DFT results

## TaBr3 adsorbed on Al-terminated Al3Ta(110)
rev-vdW-DF2 results
shortest adsorbate-surface Ta-Ta bond length: 2.66 angstrom
shortest adsorbate-to-substrate Ta–Al bond distance: 2.75 angstrom
shortest adsorbate-to-substrate Br–Al bond distance: 2.51 angstrom
longest Ta–Br bond in the adsorbed species: 2.78 angstrom